DFT results

At the SevenNet-l3i5 (machine-learned potential) level, Co7Fe8Pt (space group P4/mmm) shows an elastic constant C44 of 122.4 GPa and a Poisson's ratio (Hill average) of 0.282.
According to MACE-MPA-0 (machine-learned potential), BiK2O6Ta (space group P4/mmm) has an elastic constant C44 of 60.26 GPa, a Poisson's ratio (Hill average) of 0.209, a longitudinal speed of sound in a polycrystal of 5.761 km/s, a transverse speed of sound in a polycrystal of 3.495 km/s and an elastic Debye temperature of 473.9 K.
According to MACE-MPA-0 (machine-learned potential), HfNb2O10Zr2 (space group R-3m) has an elastic constant C44 of 151.6 GPa.
According to GFN1-xTB (tight binding), AsGa4P2Sb (space group R3m) has an elastic constant C44 of 25.25 GPa, a Poisson's ratio (Hill average) of 0.313, a Vickers hardness (empirical estimate) of 4.004 GPa, a longitudinal speed of sound in a polycrystal of 4.610 km/s, a transverse speed of sound in a polycrystal of 2.405 km/s and an elastic Debye temperature of 276.5 K.
At the rigid-ion Morse (force field) level, BaCaO6Zr2 (space group P4/mmm) shows an elastic constant C44 of 65.71 GPa.
At the LAK level, PdMg3 (space group Pm-3m) shows an elastic constant C44 of 57.74 GPa and a Poisson's ratio (Hill average) of 0.304.
At the PET-OMat-S (machine-learned potential) level, CuPbZr (space group P6_3/mmc) shows an elastic constant C44 of 62.48 GPa, a Poisson's ratio (Hill average) of 0.290, a longitudinal speed of sound in a polycrystal of 3.952 km/s, a transverse speed of sound in a polycrystal of 2.148 km/s and an elastic Debye temperature of 263.7 K.
At the MACE-MPA-0 (machine-learned potential) level, GeS3Sr (space group R32) shows an elastic constant C44 of 16.19 GPa.
At the SevenNet-l3i5 (machine-learned potential) level, Al2N5ScY2 (space group R3m) shows an elastic constant C44 of 22.36 GPa, a Poisson's ratio (Hill average) of 0.365, a longitudinal speed of sound in a polycrystal of 7.034 km/s, a transverse speed of sound in a polycrystal of 3.246 km/s and an elastic Debye temperature of 447.1 K.
At the PET-OMat-S (machine-learned potential) level, Ag2Co3Lu (space group P6/mmm) shows an elastic constant C44 of 42.41 GPa.
At the SevenNet-l3i5 (machine-learned potential) level, AlIn6SnZr10 (space group P-31m) shows an elastic constant C44 of 16.57 GPa, a Poisson's ratio (Hill average) of 0.372, a longitudinal speed of sound in a polycrystal of 4.284 km/s, a transverse speed of sound in a polycrystal of 1.935 km/s and an elastic Debye temperature of 230.6 K.
According to PET-OMAD-S (machine-learned potential), SiSn (space group P6_3/mmc) has an elastic constant C44 of 26.03 GPa.